{"formula": "amorphous In-Zn oxide (In:Zn = 5:1)", "case": "In atom (bonded to 5 O; 3.90 Å from the defect) at an O vacancy holding two H (charge 0; as two H on metals; the missing O was bonded to 2 In and 1 Zn; nearest metals Zn at 2.0 Å, In at 2.2 Å, In at 2.5 Å, Zn at 2.7 Å and In at 3.5 Å)", "xc": "DFT (r2SCAN)", "remark": "not checked against measurements; a learned potential made the glass; includes a lasting rearrangement of the glass; with the core hole its sign may differ", "In 1s binding energy shift in the initial-state approximation, relative to the In mean in the pristine film [eV]": -0.03, "initial-state indium 1s core-electron binding energy minus that of the same atom without the defect [eV]": 0.10}